Ge4NbWN8 (space group #51) was studied in r²SCAN, from the optical spectrum, where its plasma energy of the free electrons equals 1.52 eV.

Cu2Zn3(AsO4)3 (space group #2) was studied in r²SCAN+U, where its density equals 4.58 g/cm³.

GaGe2Si4As (space group C2/m) (temperature: 300) was studied in Boltzmann equation in PET-MAD, on a structure that the potential relaxed and DFT didn't (remark: without scattering by electrons), where its mean lattice thermal conductivity at 300 K by the Boltzmann equation in a learned potential equals 52.20 W/(m K), its lattice thermal conductivity in its best direction at 300 K by the Boltzmann equation in a learned potential equals 56.51 W/(m K), its lattice thermal conductivity in its worst direction at 300 K by the Boltzmann equation in a learned potential equals 45.07 W/(m K), its ratio of the best direction's lattice thermal conductivity to the worst's at 300 K by the Boltzmann equation in a learned potential equals 1.25, its mean lattice thermal conductivity with one isotope of each element at 300 K by the Boltzmann equation in a learned potential equals 56.22 W/(m K) and its lattice thermal conductivity along a at 300 K by the Boltzmann equation in a learned potential equals 56.46 W/(m K).

Within r²SCAN, PtAl3O6H2 (space group #164) is found to have a calculated band gap of 0.00 eV.

Ca2HgGe (space group Fm-3m) was studied in r²SCAN, where its volume equals 25.2 Å³ per atom.

Sr3UO6 (space group #14) was studied in r²SCAN+U, where its calculated least direct gap equals 2.78 eV.

Within r²SCAN+rVV10, PbSn2TeSe2 (space group #62) is found to have a density of 6.86 g/cm³ and a cohesive energy of 3.44 eV/atom.

Within a learned potential, at 300 K with vibrations, on a structure that the potential relaxed and DFT didn't, Mg3WO6 (space group Pc) is found to have a volume at 300 K with vibrations by a learned potential of 10.23 Å³ per atom.